MS-B86bl predicts that SrMgO2 in P4/mmm has a me* of 0.28 mₑ.
LDA predicts that Hf2Sn3S10 in P-3m1 has a me* of 0.50 mₑ.
r²SCAN gives lithium tetraselenophosphate in P-43m a me* of 0.72 mₑ.
PBEsol predicts that barium orthogermanate in Ama2 has a me* of 0.40 mₑ.
PBEsol predicts that InAl2PAs2 in I-4m2 has a me* of 0.11 mₑ.
PBEsol gives BaSr3Sn2Te6 in Cm a me* of 0.22 mₑ.
PBEsol+D3(BJ) gives KGeO6I in P312 a me* of 0.63 mₑ.
r²SCAN predicts that ordered In0.2Al0.8Sb in Imm2 (remark: doubtful) has a me* of 0.30 mₑ.
PBEsol gives Rb2ZrI6 in Fm-3m (remark: doubtful) a me* of 0.91 mₑ.
HSE06 predicts that Ga5NPAs3 in Cm has a me* of 0.08 mₑ.
rev-vdW-DF2+U gives GdSH in P63/mmc a me* of 0.30 mₑ.
r²SCAN gives MgY2GeO6 in R-3 a me* of 2.41 mₑ.
r²SCAN predicts that Zn2Sb2O7 in C2/m has a me* of 0.29 mₑ.
BEEF-vdW predicts that Ba2CdIn2O6 in C2/m has a me* of 0.37 mₑ.
HSE12 gives Ag2HgSe4 in I41/a a me* of 0.32 mₑ.
PBEsol predicts that RbKCsRhH6 in P3m1 has a me* of 0.61 mₑ.
r²SCAN gives Cs2SCl6 in Fm-3m a me* of 0.69 mₑ.
PBEsol gives SrAg2S2 in P-3m1 a me* of 0.14 mₑ.
r²SCAN gives AgScSe2 in I-42d a me* of 1.05 mₑ.
N12 predicts that elpasolite Cs2NaLuBr6 in Fm-3m has a me* of 0.32 mₑ.
r²SCAN gives La2Mn2O3Te2 in Immm a me* of 0.69 mₑ.
r²SCAN predicts that Mg2GeSiN4 in I-4 has a me* of 0.38 mₑ.
EV93 gives MgCd2ZnSe4 in P-42m a me* of 0.16 mₑ.
WC gives CsIrS2 in R3m a me* of 0.48 mₑ.